Formula, Symmetry, System, Method, Remark, Result
tetragonal uranium copper arsenide (U2Cu4As5), "I4/mmm, No. 139", "(101) face, 3.9 Å thick film", PBEsol+SOC, doubtful, density of states within about 0.2 eV of the Fermi energy 1.355 states/eV per atom; largest local magnetic moment (spin contribution) 0.866 μ_B; max. abs. orbital moment on a single atom 1.784 μ_B
orthorhombic zirconium cobalt germanide (Zr3CoGe2), "Pnma, No. 62", "(001) face, 15.6 Å thick film", DFT-HSE06, doubtful: it includes the strain energy of another functional's geometry, E_surf 1.9 J m⁻²
orthorhombic Hf5Ru6Sn intermetallic, "Immm, No. 71", "neutral hafnium vacancy (site 3 of 3), 24-atom supercell, elemental reference states", PET-OMAD-S (machine-learned potential), -, formation energy E_f 4.5 eV
Ag3Al7, -, "(110) film, about 12 Å thick ({551} on the underlying cubic axes)", TM, -, calculated energy band gap 0.0 eV
MnNi3Ga intermetallic, -, "(110) slab, ≈8-Å-thick layer, indices in the ordered crystal's lattice basis", DFT-r2SCAN, doubtful, WF 4.5 eV
tetragonal ordered V3W0.5Mo0.5, "P4/mmm, No. 123", "neutral vanadium vacancy (site 3 of 3), supercell of 32 atoms", DFT-r2SCAN, -, density of states within about 0.4 eV of the Fermi energy 1.242 states/eV per atom
Nb3Pd intermetallic, -, "(010) slab, approximately 9 Å thick, {110} in cubic notation", DFT-HSE06, -, WF 4.3 eV
Li2Ba2PSb, P-6m2, "(11-20) surface, 7.0 Å film", r²SCAN+D4, doubtful: it includes the strain energy of another functional's geometry, E_surf 0.8 J m⁻²
HfSi2, C2/c, "Sc substituting for Hf, 1 in 10", optPBE-vdW, -, density of states within about 0.4 eV of the Fermi energy 0.234 states/eV per atom
Ca2Sn2AsP, -, "(110) slab, about 12 Å thick, with strontium in place of the outermost calcium", DFT-r2SCAN, -, calculated energy band gap 0.0 eV
hexagonal scandium rhodium arsenide (ScRh6As4), "P-6m2, No. 187", "neutral rhodium vacancy (4-fold site), 33-atom supercell, elemental reference states", DFT-PBEsol, -, formation energy E_f 0.8 eV
orthorhombic barium calcium arsenide (BaCa5As6), "Amm2, No. 38", -, PET-OMat-S (machine-learned potential), -, K0 41 GPa